formula; method; remark; reaction energy E_rxn, non-interacting separate adsorbates [eV]
scission of surface-bound Mo(CH2CHCHCH2)(CH2CHCCH2) into surface-bound Mo(CH2CHCHCH2) and CH2CHCCH2 on Mo(110); r2SCAN+rVV10//rev-vdW-DF2; this method puts whole depositions too far uphill; -0.39